Q: What does r²SCAN give for a Ga atom (bonded to 5 O; 3.76 Å from the defect) at interstitial H (charge -1; as a hydroxyl; nearest metals Ga at 2.5 Å, In at 2.7 Å, Zn at 3.0 Å, In at 3.4 Å and In at 3.5 Å) in a-InGaZnO4 (cooling rate 270 K/ps) (remark: not checked against measurements; a learned potential made the glass; it may ionize in a larger cell; metals trap two of the electrons, and in HSE06 such forms are almost never as stable as charge +1; without the cell's charged background, about 0.2 eV higher per unit of positive charge; with the core hole its sign may differ)?
A: The initial-state Ga 1s binding energy relative to the average for gallium in the defect-free film is -0.21 eV and the initial-state Ga 1s core-level binding energy shift relative to the same atom in the defect-free structure is -0.20 eV.